Computed values

RaAlH5 (space group Pna21, no. 33) by DFT-r2SCAN -> Al 3p PDOS per atom integrated over occupied states 2.1, Al 3p-band center vs. VBM (occupied states) -3.26 eV, H 1s PDOS per atom integrated over occupied states 1.4, H 1s-band center vs. VBM (occupied states) -2.72 eV
ScTiFeSi2 (space group C2/m) by DFT-r2SCAN -> Sc 3d PDOS per atom integrated over occupied states 2.0, occupied Sc 3d band center relative to the Fermi level -2.22 eV, Ti 3d PDOS per atom integrated over occupied states 2.9, occupied Ti 3d band center relative to the Fermi level -1.47 eV, Fe 3d PDOS per atom integrated over occupied states 7.0, occupied Fe 3d band center relative to the Fermi level -2.00 eV
ordered W0.75Mo0.25Te0.5Se0.5S (space group P3m1, no. 156) by r²SCAN+rVV10 -> Te 5p PDOS per atom integrated over occupied states 4.1, occupied Te 5p band center relative to the Fermi level -3.65 eV, Se 4p PDOS per atom integrated over occupied states 4.2, occupied Se 4p band center relative to the Fermi level -4.03 eV, S 3p PDOS per atom integrated over occupied states 4.3, occupied S 3p band center relative to the Fermi level -4.70 eV
Ba2In2Sn2As (space group C2/m, no. 12) by DFT-r2SCAN -> Ba 5p PDOS per atom integrated over occupied states 6.0, occupied Ba 5p band center relative to the Fermi level -13.79 eV, In 5s PDOS per atom integrated over occupied states 1.4, occupied In 5s band center relative to the Fermi level -4.68 eV, In 5p PDOS per atom integrated over occupied states 1.8, Sn 5s PDOS per atom integrated over occupied states 1.6